With PBE0-D3(BJ)/SMD//B3LYP-D4, we obtain for the aqueous cleavage of the Ga-N bond of Ga(OH)2(H2O)-NHGa(OH)2(H2O) (a cluster model of GaN) by HF2⁻ (3 further explicit waters, etchant at 1 mol/L, a path on which the metal first binds the new group) (remark: this method missed its lab check; the change with temperature is unreliable; the metal has fewer neighbors than in many solids, so may react far more easily than its film; the metal may hold too few waters; ωB97M-V's barriers on metals are below measured ones; forms with a further bridge, which can be much lower, were left out) a log10 of the Eyring rate per bond in s⁻¹ (80 °C, 1 mol/L of etchant) of 5.4. Calculations on an O atom (bonded to 1 In and 2 Ga at 1.82 to 2.13 Å) in amorphous InGaZnO_x (In/Ga/Zn molar ratio 1/4/1) (defect-free, melt-quenched sample 7) with LAK on r²SCAN geometries (remark: such values missed their lab check; a learned potential made the glass) yield a quadrupole coupling C_Q of ¹⁷O of 4.68 MHz. With DFT-HSE06, we obtain for Cu_{Ga} in gallium antimonide-I (total magnetic moment 1 μB for q = -1 and 0 μB for q = -2) (remark: depends on the cell's size) a transition level above valence band (-1/-2) of 0.23 eV and a transition level below conduction band (-1/-2) of 0.53 eV. Calculations on the gas-phase dissociation Cu(acac)(NMe3) → Cu(NMe3) + acac (acac: acetylacetonato) with ωB97M-V//ωB97X-D3(BJ) (remark: not checked against measurements) yield a bond dissociation energy at 0 K of 4.10 eV. Calculations on a C atom (in C5H5; bonded to H and 2 C, and to Ti of the surface; one of 2 alike) of reacted NiCp2 (split into C5H5Ni (on N) and C5H5 (on Ti)) on bare TiN (100) substrate (coverage = 0.86/nm2) with r²SCAN on r²SCAN+rVV10 geometries (remark: other products may be lower) yield a Bader charge of C (ground state) of -0.22 e, a Bader charge of C (with the core hole, counting its charge) of -1.29 e and an adsorbate's gain of Bader electrons with the core hole (which overstates the charge transfer) of 0.52. With DFT-r2SCAN, we obtain for interstitial Cl in IrSi [Pnma] (another low site, Cl next to 2 Si and 3 Ir, host Si displaced off the lattice sites, 0.74 Å from the nearest ideal Si site) a vibrational energy ħω of Cl in the fixed host (lowest of three modes) of 26 meV, a vibrational energy ħω of Cl in the fixed host (middle of three modes) of 36 meV and a vibrational energy ħω of Cl in the fixed host (highest of three modes) of 52 meV. Calculations on Cu on Y's site in cubic Y2O3 [Ia-3] (charge +2, spin 1, on the Y site with 6 O at a mean 2.28 Å, about C1 symmetry, nucleus: Y with 6 O at 2.18 to 2.36 Å, 2.27 Å from the atom with the most spin) with PBEsol on HSE06 geometries (remark: a lower, rearranged state exists) yield a net spin on the atom (in its Voronoi cell) of -0.012 electrons. With r²SCAN+rVV10 on rescaled r²SCAN geometries, we obtain for one O atom captured by the N monovacancy in Nb4N3 [I4/mmm, No. 139] (ground-state N site, CN of O = 6 Nb, including the cost of creating the vacancy, O delivered from H2O with H2 evolved, N to its elemental state) (remark: not checked against measurements) a solution energy (without zero-point energy) of 1.20 eV and a solution energy (with zero-point energy from r2SCAN) of 0.97 eV.